PBE0-D3(BJ)/SMD//B3LYP-D4 gives water-induced Si–Si bond scission in the SiF3-SiH3 cluster model of silicon in aqueous solution (3 further explicit waters, in pure water, associative path) (remark: this method missed its lab check; the change with temperature is unreliable) a log10 of the Eyring rate per bond in s⁻¹ (80 °C, in pure water) of -2.7 and a log10 of the Eyring rate per bond in s⁻¹ (160 °C, in pure water) of -1.3.
PBE0-D3(BJ)/SMD//B3LYP-D4 with no outer waters and a literature proton hydration energy gives the protolysis of C8H5O4⁻ in water (C8H5O4⁻ ⇌ C8H4O4²⁻ + H⁺) (ligand, in any protonation state: phthalate) (remark: the same calculation in ωB97M-V/SMD missed its lab check; the method's mean absolute error on like measurements is 3.8 log units) a pKa at 25 °C of 8.1.
transition-state theory on rev-vdW-DF2//r2SCAN+rVV10 predicts that bis(acetylacetonato)dicarbonylruthenium adsorbed on clean ruthenium (0001) surface (1.57 nm² cell) (remark: this method missed its lab check on desorption; the adsorbed molecule has a nearly broken bond) has a Arrhenius activation energy of molecular desorption (250 °C) of 3.57 eV, a log10 of the rate constant of molecular desorption in s⁻¹ (150 °C) of -21.7, a log10 of the rate constant of molecular desorption in s⁻¹ (250 °C) of -13.5, a log10 of the rate constant of molecular desorption in s⁻¹ (350 °C) of -8.0 and a log10 of the rate constant of molecular desorption in s⁻¹ (450 °C) of -4.1.
scalar-relativistic r2SCAN gives the isolated neutral Xe–W diatomic system (lowest electronic state found, classical scattering by the repulsive part of the potential, W striking Xe at rest, by laboratory energy) (remark: not checked against measurements) a nuclear stopping cross section (at 240 eV) of 699 eV Å², a nuclear stopping cross section (at 720 eV) of 1340 eV Å², a nuclear stopping cross section (at 2400 eV) of 2520 eV Å² and a nuclear stopping cross section (at 7201 eV) of 4240 eV Å².
PBE0-D3(BJ)/SMD//B3LYP-D4 with no outer waters gives the aqueous conversion of [Ga(C2H3O2)(OH)(H2O)4]⁺ (octahedral, singlet, ligand bound by 1 carboxyl O) to [Ga(C2H3O2)(OH)(H2O)3]⁺ (octahedral, singlet, ligand bound by 2 carboxyl O) (balanced by liquid water; ligand, in any protonation state: acetate) (remark: not checked against measurements) a standard Gibbs energy change at 25 °C of 2.3 kJ/mol.
transition-state theory on optB88-vdW//r2SCAN+rVV10 predicts that tricarbonyl(trimethylenemethane)ruthenium adsorbed on a full inhibitor layer of acetylacetone (enol) (bound by Hacac + OH* → C5H7O2* + H2O; 2.8 per nm²) on wurtzite CoO(0001) with 5.7 bridging OH per nm² (a model of cobalt's native oxide) (1.40 nm² cell) (remark: not checked against measurements; this method nearly closes the oxide's gap; with estimated vibrations) has a Arrhenius activation energy of molecular desorption (250 °C) of 0.64 eV, a log10 of the rate constant of molecular desorption in s⁻¹ (150 °C) of 9.9, a log10 of the rate constant of molecular desorption in s⁻¹ (250 °C) of 11.4 and a log10 of the rate constant of molecular desorption in s⁻¹ (350 °C) of 12.4.
r2SCAN+rVV10 predicts that the removal of one surface atom as NiBr2(g) on NiAl(110) slab, initially bare, with Br surface coverage of 4.3 atoms per square nanometre (0.92 nm² cell) (remark: not checked against measurements; an upper bound) has a removal energy (at the easiest site found, with any ligands taken from the surface) of 4.72 eV.
rev-vdW-DF2 gives O in place of one Si atom in the top plane of the Si-terminated C49-TiSi2(021) surface (axes a < c < b, O relaxes off the site) (remark: this method missed its lab check on pure metals; the real surface would probably be partly covered by its own adatoms) a substitution energy (O taken from gaseous H2O minus H2, Si returned to solid Si) of -1.13 eV and a segregation energy (from the like site 5.4 Å deep, negative if this site is favored) of -2.65 eV.